DFT results

| Compound | System | Method | Remark | Result |
|---|---|---|---|---|
| amorphous oxide of In and Zn in the atomic ratio 2:1 | In atom (bonded to 6 O; 3.46 Å from the defect) at an O vacancy holding one H (charge +1; as H on metal; the missing O was bonded to 3 In and 1 Zn; nearest metals Zn at 2.0 Å, In at 2.1 Å, In at 2.2 Å, In at 2.8 Å and In at 3.5 Å) | r2SCAN | such values missed their lab check, which had only other elements; a learned potential made the glass | quadrupole coupling C_Q of ¹¹⁵In 90 MHz; field-gradient asymmetry η 0.81 |
| amorphous-phase In2O3 | In atom (bonded to 6 O at 2.10 to 2.30 Å), defect-free, quenched sample 5 | r2SCAN | such values missed their lab check, which had only other elements; a learned potential made the glass | quadrupole coupling C_Q of ¹¹⁵In 243 MHz; field-gradient asymmetry η 0.37 |
| amorphous oxide of In and Ga in the atomic ratio 2:1 | In atom (bonded to 6 O; to 7 O without the defect; 2.36 Å from the defect) at an O vacancy (charge 0; the missing O was bonded to 1 In and 2 Ga; nearest metals Ga at 1.7 Å, Ga at 2.0 Å, In at 2.4 Å, In at 2.9 Å and Ga at 3.7 Å) | r2SCAN | such values missed their lab check, which had only other elements; a learned potential made the glass; it may ionize in a larger cell | quadrupole coupling C_Q of ¹¹⁵In -180 MHz; field-gradient asymmetry η 0.52 |
| amorphous In-Ga-Zn oxide (In:Ga:Zn = 3:1:1) | In atom (bonded to 4 O; to 5 O without the defect; 2.02 Å from the defect) at an O vacancy (charge +2; the missing O was bonded to 2 In and 1 Ga; nearest metals Ga at 1.8 Å, In at 2.0 Å, In at 2.5 Å, In at 3.4 Å and Zn at 3.5 Å) | LAK on r2SCAN geometries | such values missed their lab check, which had only other elements; a learned potential made the glass; includes a lasting rearrangement of the glass | quadrupole coupling C_Q of ¹¹⁵In -411 MHz |
| amorphous oxide of In and Zn in the atomic ratio 5:1 | In atom (bonded to 6 O; 3.92 Å from the defect) at interstitial H (charge -1; as H on metal; nearest metals In at 1.8 Å, In at 2.1 Å, In at 2.8 Å, In at 3.1 Å and In at 3.2 Å) | HSE06 on r2SCAN geometries | such values missed their lab check, which had only other elements; a learned potential made the glass; usually not the lowest form at this charge; the sign means little, as η is near 1 | quadrupole coupling C_Q of ¹¹⁵In -216 MHz |